Simulation summary

We ran PBEsol on a (110)-oriented surface of TiWRh$_2$ intermetallic [P4/mmm] (7.9 Å thick film) and found that its average distance from each atom to its closest neighbor is 2.557 angstrom, its film thickness measured between the outermost atomic centers is 6.561 angstrom and its shortest interatomic distance d$_{min}$ is 2.485 angstrom.
We ran rev-vdW-DF2 on an isolated sheet of α-molybdenum(III) chloride (2-layer stack) and found that its average distance from each atom to its closest neighbor is 2.402 angstrom, its thickness t measured between outermost atomic centres is 9.529 angstrom and its mean spacing of neighbouring layers is 6.093 angstrom.
We ran PBE on Zn$_3$MgS$_3$Se(11$\bar{2}$0) [R3m] (5.9 Å thick film) and found that its average distance from each atom to its closest neighbor is 2.331 angstrom, its film thickness measured between the outermost atomic centers is 4.372 angstrom and its shortest interatomic distance d$_{min}$ is 2.259 angstrom.
We ran PBEsol on a (110)-oriented surface of Ni$_2$CuZn$_3$ intermetallic [P4/mmm] (5.7 Å thick film) and found that its average distance from each atom to its closest neighbor is 2.446 angstrom, its film thickness measured between the outermost atomic centers is 3.931 angstrom and its shortest interatomic distance d$_{min}$ is 2.381 angstrom.
We ran PBE on the (001) surface of YNbO4 [P2/c] (8.0 Å film) and found that its average distance from each atom to its closest neighbor is 1.946 angstrom, its film thickness measured between the outermost atomic centers is 7.316 angstrom and its shortest interatomic distance d$_{min}$ is 1.839 angstrom.
We ran PBEsol on a (010)-oriented surface of mohite (dicopper tin trisulfide) (5.7 Å thick film) and found that its average distance from each atom to its closest neighbor is 2.269 angstrom, its film thickness measured between the outermost atomic centers is 4.162 angstrom and its shortest interatomic distance d$_{min}$ is 2.215 angstrom.
We ran PBE on SnGeO$_4$(100) [P$\bar{4}$2$_1$m] (7.0 Å thick film) and found that its average distance from each atom to its closest neighbor is 1.912 angstrom, its film thickness measured between the outermost atomic centers is 6.775 angstrom and its shortest interatomic distance d$_{min}$ is 1.833 angstrom.
We ran PBEsol on a (100)-oriented surface of AgCu$_2$Sn intermetallic [Pmmn] (6.6 Å thick film) and found that its average distance from each atom to its closest neighbor is 2.668 angstrom, its film thickness measured between the outermost atomic centers is 4.880 angstrom and its shortest interatomic distance d$_{min}$ is 2.562 angstrom.
When a film with its surfaces parallel to the (11$\bar{2}$0) planes of CoCu intermetallic (approximately 7 Å thick, with Ru on the outermost Co sites) is calculated with PBEsol, the average distance from each atom to its closest neighbor is 2.411 angstrom, the thickness t measured between outermost atomic centres is 6.257 angstrom and the substituent–host nearest-neighbor distance in the film is 2.400 angstrom.
When Al$_2$NP(11$\bar{2}$0) [R3m] (3.5 Å thick film) is calculated with PBEsol, the average distance from each atom to its closest neighbor is 1.927 angstrom, the film thickness measured between the outermost atomic centers is 2.656 angstrom and the shortest interatomic distance d$_{min}$ is 1.802 angstrom.
When an isolated sheet of NbSSe [R3m] (4-layer stack) is calculated with PBE+D3(BJ), the average distance from each atom to its closest neighbor is 2.506 angstrom, the thickness t measured between outermost atomic centres is 21.41 angstrom and the mean spacing of neighbouring layers is 6.055 angstrom.
When the (10-10) surface of TiFeS2 [P-3m1] (11.6 Å film) is calculated with PBE, the average distance from each atom to its closest neighbor is 2.352 angstrom, the film thickness measured between the outermost atomic centers is 10.63 angstrom and the shortest interatomic distance d$_{min}$ is 2.239 angstrom.
We ran r2SCAN on rhombohedral sodium metaniobate(11$\bar{2}$0) [R3c] (8.2 Å thick film) and found that its average distance from each atom to its closest neighbor is 1.941 angstrom, its film thickness measured between the outermost atomic centers is 8.887 angstrom and its shortest interatomic distance d$_{min}$ is 1.729 angstrom.
When the (001) surface of W2MoSi6 [C222] (19.7 Å film) is calculated with LDA, the average distance from each atom to its closest neighbor is 2.506 angstrom, the film thickness measured between the outermost atomic centers is 17.62 angstrom and the shortest interatomic distance d$_{min}$ is 2.419 angstrom.
When a film with its surfaces parallel to the (001) planes of tritantalum pentanitride (Ta$_3$N$_5$) (approximately 10 Å thick, with Nb on the outermost Ta sites) is calculated with PBEsol, the average distance from each atom to its closest neighbor is 1.949 angstrom, the thickness t measured between outermost atomic centres is 8.923 angstrom and the substituent–host nearest-neighbor distance in the film is 1.808 angstrom.
When a (10$\bar{1}$0)-oriented surface of Sn$_2$PbS$_3$ (tin lead sulfide) [P$\bar{3}$m1] (7.2 Å thick film) is calculated with PBE, the average distance from each atom to its closest neighbor is 2.672 angstrom, the film thickness measured between the outermost atomic centers is 6.178 angstrom and the shortest interatomic distance d$_{min}$ is 2.630 angstrom.
We ran PBE on a (11$\bar{2}$0)-oriented surface of titanium monosulphide (TiS) [P$\bar{6}$m2] (8.2 Å thick film) and found that its average distance from each atom to its closest neighbor is 2.431 angstrom, its film thickness measured between the outermost atomic centers is 6.912 angstrom and its shortest interatomic distance d$_{min}$ is 2.401 angstrom.
We ran PBEsol on a (110)-oriented surface of tantalum(V) oxide (Ta$_2$O$_5$) [Cmmm] (11.0 Å thick film) and found that its average distance from each atom to its closest neighbor is 1.905 angstrom, its film thickness measured between the outermost atomic centers is 9.563 angstrom and its shortest interatomic distance d$_{min}$ is 1.836 angstrom.
When an isolated sheet of PtZrS$_2$Se$_2$ [Pm] (2-layer stack) is calculated with r²SCAN+D3(BJ), the average distance from each atom to its closest neighbor is 2.468 angstrom, the thickness t measured between outermost atomic centres is 9.178 angstrom and the mean spacing of neighbouring layers is 5.976 angstrom.
We ran PBE+D3(BJ) on an isolated sheet of MoSSe [Cm] (2-layer stack) and found that its average distance from each atom to its closest neighbor is 2.440 angstrom, its thickness t measured between outermost atomic centres is 9.639 angstrom and its mean spacing of neighbouring layers is 6.214 angstrom.
We ran PBE on hexagonal tungsten mononitride(11$\bar{2}$0) [P$\bar{6}$m2] (7.2 Å thick film) and found that its average distance from each atom to its closest neighbor is 2.139 angstrom, its film thickness measured between the outermost atomic centers is 5.593 angstrom and its shortest interatomic distance d$_{min}$ is 2.100 angstrom.
We ran PBE on a (010)-oriented surface of FeNiB$_2$ (iron nickel boride) [Amm2] (7.3 Å thick film) and found that its average distance from each atom to its closest neighbor is 1.934 angstrom, its film thickness measured between the outermost atomic centers is 5.800 angstrom and its shortest interatomic distance d$_{min}$ is 1.734 angstrom.
We ran PBEsol on a (10$\bar{1}$0)-oriented surface of CdZn$_2$Se$_3$ (cadmium zinc selenide) [P6$_3$mc] (10.6 Å thick film) and found that its average distance from each atom to its closest neighbor is 2.443 angstrom, its film thickness measured between the outermost atomic centers is 9.163 angstrom and its shortest interatomic distance d$_{min}$ is 2.324 angstrom.
We ran PBEsol on Si$_3$CGe$_2$(100) [Imm2] (5.4 Å thick film) and found that its average distance from each atom to its closest neighbor is 2.058 angstrom, its film thickness measured between the outermost atomic centers is 4.558 angstrom and its shortest interatomic distance d$_{min}$ is 1.803 angstrom.